{"compound": "orthorhombic Cs3PaTe4", "space_group": "Cmmm, no. 65", "method": "r2SCAN+rVV10", "hole eff. mass (c direction) [m_e]": 0.73, "hole effective mass along the b axis [m_e]": 0.78, "a-axis hole mass mh,a [m_e]": 1.1}
{"compound": "rhombohedral CdClF", "space_group": "R-3m, no. 166", "method": "r2SCAN+rVV10", "ΔE(VB1–VB2) [eV]": 0.00}
{"compound": "Ca4YAu5", "space_group": "P4/mmm", "method": "DFT (r2SCAN)", "width of the photon-energy range with hyperbolic dispersion [eV]": 0.00, "mean imaginary part of the interband dielectric function from 800 to 2500 nm": 15}
{"compound": "Ti3AlB4", "space_group": "Pmmm", "method": "DFT (r2SCAN)", "interband contribution to ε2 at 3 eV": 18, "interband contribution to ε2 at 5 eV": 8.9}
{"compound": "monoclinic FePd6Au3", "space_group": "P21/m, no. 11", "method": "DFT (r2SCAN)", "plasma frequency ωp [eV]": 4.59, "r.m.s. Fermi speed [×10⁵ m/s]": 4.77, "bulk resistivity × electron mean free path [×10⁻¹⁶ Ω m²]": 14.5, "plasma frequency along the direction where it is lowest [eV]": 4.32, "largest principal plasma frequency [eV]": 4.77, "best-axis ρλ [×10⁻¹⁶ Ω m²]": 13.4}
{"compound": "monoclinic BaCa(CO3)2 (barium calcium carbonate)", "space_group": "C2/c, no. 15", "method": "DFT (r2SCAN)", "ΔE(VB1–VB2) [eV]": 0.38}
{"compound": "BaPd2Sn2", "space_group": "P21/m", "method": "DFT (r2SCAN)", "plasma frequency ωp [eV]": 4.07, "r.m.s. Fermi speed [×10⁵ m/s]": 5.53, "bulk resistivity × electron mean free path [×10⁻¹⁶ Ω m²]": 18.1, "plasma frequency along the direction where it is lowest [eV]": 3.02, "largest principal plasma frequency [eV]": 4.73, "best-axis ρλ [×10⁻¹⁶ Ω m²]": 13.4}
{"compound": "orthorhombic NbNiRhIr", "space_group": "Pmmm, no. 47", "method": "DFT (r2SCAN)", "remark": "metallic, and in good metals electrons carry most of the heat", "Pugh's ratio B/G": 1.91, "longitudinal sound velocity vL [km/s]": 5.89, "transverse elastic wave velocity vt [km/s]": 3.27, "Debye velocity [km/s]": 3.64, "θ_Debye [K]": 451, "κL,min [W/(m K)]": 1.2}